Simulation summary

r²SCAN predicts that Cu5SrZn7 in Imm2, no. 44 has a width of hyperbolic range of 0.00 eV and a mean interband ε2 from 800 to 2500 nm of 59.
r²SCAN predicts that NbNiPtV in Pmmm, no. 47 has a unscreened plasma energy of free electrons of 5.75 eV, a least unscreened plasma energy over polarisations of 5.68 eV, a lowest plasmon of 14.19 eV, a plasmonic quality −ε1/ε2 at 633 nm of 0.39, a sunlight absorbed by an opaque piece of 35 % and a daylight through a 10 nm film of 19 %.